{"formula": "C", "sg": "Fd-3m", "case": "Ni on C's site, charge +1, spin 1/2, about C2v symmetry, nucleus: Ni with 4 C at 1.75 to 1.78 Å, part of the defect and with the most spin", "xc": "DD-PBE0 on HSE06 geometries", "spin density integrated over the atom's Voronoi cell [electrons]": 0.301}
{"formula": "4H-silicon carbide", "sg": "#186", "case": "Cl–P complex (Cl_C–P_Si), 4H polytype, charge +1, spin 1/2, on the hexagonal site of C and the hexagonal site of Si, about Cs symmetry, nucleus: Si with 4 C at 1.88 to 1.90 Å, 2.65 Å from the atom with the most spin, mean of 2 alike", "xc": "DD-PBE0 on HSE06 geometries", "spin density integrated over the atom's Voronoi cell [electrons]": 0.051}
{"formula": "HZO (HfZrO4)", "sg": "#7", "case": "Ga–Sc complex (Ga_Hf–Sc_Hf), polar orthorhombic phase, Hf and Zr in alternate (001) planes, charge -1, spin 1/2, about C1 symmetry, nucleus: Sc with 7 O at 2.05 to 2.41 Å, part of the defect, 2.41 Å from the atom with the most spin", "xc": "r2SCAN on HSE06 geometries", "remark": "this charge is never the stable one", "spin density integrated over the atom's Voronoi cell [electrons]": -0.008}
{"formula": "zinc-blende gallium arsenide", "case": "Si–H complex (Si_Ga–H_i), charge +1, spin 1/2, about C3v symmetry, nucleus: Ga with 4 As at 2.43 to 2.45 Å, 2.43 Å from the atom with the most spin, mean of 3 alike", "xc": "PBEsol on HSE06 geometries", "remark": "this charge is never the stable one", "spin density integrated over the atom's Voronoi cell [electrons]": 0.008}